DFT results

VTcO4 (space group #7) by r²SCAN+U -> total magnetic moment per atom 0.00 Bohr magnetons per atom
K2PdBr5 (space group P4/m) by r²SCAN -> total magnetic moment per atom 0.00 Bohr magnetons per atom
Sr2CrRhO6 (space group Cmc21) by r²SCAN+U -> total magnetic moment per atom 0.10 Bohr magnetons per atom
Hf3Se2S4 (space group C2/m) by r²SCAN+rVV10 -> total magnetic moment per atom 0.00 Bohr magnetons per atom
Mn2GeIrO6 (space group #146) by r²SCAN+U -> total magnetic moment per atom 0.90 Bohr magnetons per atom
Ce2GdTh6 (space group I4mm) by r²SCAN -> total magnetic moment per atom 0.94 Bohr magnetons per atom
KCr2O2N (space group #166) by r²SCAN -> total magnetic moment per atom 0.00 Bohr magnetons per atom
LiReO4 (space group P1) by PBE -> total magnetic moment per atom 0.00 Bohr magnetons per atom
NpPd2Sb2 (space group I4/mmm) by PBE -> total magnetic moment per atom 0.00 Bohr magnetons per atom
SnS2 (tin disulfide) (space group #82) by r²SCAN -> total magnetic moment per atom 0.00 Bohr magnetons per atom
MnCu2 (space group #227) by PBE -> total magnetic moment per atom 0.00 Bohr magnetons per atom
LiBC2 (space group #65) by r²SCAN -> total magnetic moment per atom 0.00 Bohr magnetons per atom
Mn3N2 (space group P63/mmc) by PBE -> total magnetic moment per atom 0.00 Bohr magnetons per atom
Sc2Ni3Si4 (space group #64) by PBE -> total magnetic moment per atom 0.00 Bohr magnetons per atom
CsCrBr2Cl (space group Cc) by r²SCAN+rVV10 -> total magnetic moment per atom 0.00 Bohr magnetons per atom
LiV4O5 (space group #6) by r²SCAN+U (remark: the magnetic order is undecided) -> total magnetic moment per atom 0.00 Bohr magnetons per atom